Q: What does mBEEF give for AlPt2La [R-3m]?
A: The ΔHf is -1.26 eV per atom.

Q: What does PET-OMat-S (machine-learned potential) give for Al2TeS [R3m] (remark: doubtful: it relaxed to a cell whose proportions differ from the given one's by over 8%)?
A: The ΔHf is -0.28 eV per atom.

Task: estimate the DFT-PBEsol result for CaYB4 [P6/mmm].
Answer: ΔHf -0.40 eV per atom

Task: estimate the optB86b-vdW result for Au2LiSbS4 [I-4].
Answer: ΔHf -0.29 eV per atom

Task: estimate the optB88-vdW result for PbSrC4N4S4 [C2] (remark: doubtful: it includes the strain energy of another functional's geometry).
Answer: ΔHf -0.34 eV per atom

Q: What does DFT-r2SCAN give for BaAgAu2Ga [I-4m2]?
A: The ΔHf is -0.49 eV per atom.

Q: What does RPA@r2SCAN give for GaAlPSb [P3m1]?
A: The ΔHf is -0.42 eV per atom.

Task: estimate the BEEF-vdW result for Pb3Sn3C4Ge2 [Cm].
Answer: ΔHf 0.90 eV per atom

Q: What does SevenNet-0 (machine-learned potential) give for Zn2BeMgS4 [P3m1]?
A: The ΔHf is -0.97 eV per atom.

Q: What does PET-MAD-S 1.6 (machine-learned potential) give for Al2GaInN3As [Pm]?
A: The ΔHf is -0.49 eV per atom.

Task: estimate the MACE-MPA-0 (machine-learned potential) result for Lu3ScTi2Co6 [Cm].
Answer: ΔHf -0.29 eV per atom

Q: What does DFT-r2SCAN give for InGaAlAs3 [Imm2]?
A: The ΔHf is -0.47 eV per atom.

Q: What does rMS-RPBEl give for dititanium carbide [P-3m1] (remark: doubtful: it includes the strain energy of another functional's geometry)?
A: The ΔHf is -0.65 eV per atom.

Task: estimate the DFT-HSE06 result for Mg2NiCu [Fm-3m] (remark: doubtful: it includes the strain energy of another functional's geometry).
Answer: ΔHf -0.12 eV per atom

Task: estimate the OFR2 result for Al8YLa3 [P3m1] (remark: doubtful: it includes the strain energy of another functional's geometry).
Answer: ΔHf -0.52 eV per atom

Q: What does DFT-PBEsol give for InMgLiO3 [Imm2]?
A: The ΔHf is -2.12 eV per atom.